| crystal | symmetry | case | theory | result |
|---|---|---|---|---|
| wurtzite AlN | P63mc | +1.5% biaxial strain in the (0001) plane | AM05 | elastic strain energy 6.303 meV per atom; mean in-plane normal stress in the tension-positive convention 6.296 GPa |
| baddeleyite titania | - | +1.6% biaxial strain in the (001) plane, other dimensions held | PET-OMat-S (machine-learned potential) | elastic strain energy 5.874 meV per atom; mean in-plane normal stress in the tension-positive convention 5.342 GPa |
| karrooite (magnesium dititanate) | Cmcm | +0.5% biaxial strain in the (001) plane | PBE | elastic strain energy 0.535 meV per atom; mean in-plane normal stress in the tension-positive convention 1.739 GPa |
| Mg3ZnO4 | P3m1 | +1.5% biaxial strain in the (11-20) plane | PET-OMAD-S (machine-learned potential) | elastic strain energy 2.755 meV per atom; mean in-plane normal stress in the tension-positive convention 2.569 GPa |
| CuInW2O8 | C2/c | -1% biaxial strain in the (001) plane | PBEsol | elastic strain energy 1.638 meV per atom; mean in-plane normal stress in the tension-positive convention -2.015 GPa |
| ordered SnS1.25Se0.75 | Cm | -3% uniaxial strain along [010] | PET-OMAD-S+D3(BJ) (machine-learned potential) | elastic strain energy 6.698 meV per atom; σ_uniaxial (tensile > 0) -3.344 GPa |
| ErNbO4 | I-4m2 | +1.5% biaxial strain in the (001) plane | SevenNet-0 (machine-learned potential) | elastic strain energy 4.718 meV per atom; mean in-plane normal stress in the tension-positive convention 3.345 GPa |
| SnTiSSe3 | - | nanosheet, +1% uniaxial strain along a shortest lattice vector | PET-OMAD-S (machine-learned potential) | elastic strain energy 0.655 meV per atom; σ_2D (uniaxial, tensile positive) 0.537 N/m |
| Al10WTa | P312 | +2.4% uniaxial strain along [11-20], other dimensions held | SevenNet-l3i5 (machine-learned potential) | elastic strain energy 4.564 meV per atom; σ_uniaxial (tensile > 0) 3.699 GPa |
| tantalum(V) oxide | Pmmn | -1% biaxial strain in the (100) plane | PBEsol | elastic strain energy 4.478 meV per atom; mean in-plane normal stress in the tension-positive convention -5.040 GPa |
| boron thiophosphate | I222 | +3.6% biaxial strain in the (001) plane, other dimensions held | PBEsol+D3 | elastic strain energy 15.77 meV per atom; mean in-plane normal stress in the tension-positive convention 3.307 GPa |
| cubic BZO | Pm-3m | +1.5% shear strain between [001] and [110] | rigid-ion Morse (force field) | elastic strain energy 0.859 meV per atom; stress in shear 1.242 GPa |
| PbO | - | sheet, +2% uniaxial strain along a shortest lattice vector, other dimensions held | PBE | elastic strain energy 1.054 meV per atom; σ_2D (uniaxial, tensile positive) 0.474 N/m |
| Mo2WZrS8 | Pmm2 | +2% uniaxial strain along [100], other dimensions held | PBE+D3(BJ) | elastic strain energy 4.210 meV per atom; σ_uniaxial (tensile > 0) 3.759 GPa |
| lanthanum tritelluride | - | nanosheet, +1% biaxial strain in its plane | PBE | elastic strain energy 2.562 meV per atom; mean normal membrane stress (tension positive) 1.567 N/m |
| ordered Cd0.2Zn0.8Se | I-4m2 | -1.2% biaxial strain in the (001) plane | PET-MAD-S 1.6 (machine-learned potential) | elastic strain energy 1.576 meV per atom; mean in-plane normal stress in the tension-positive convention -0.889 GPa |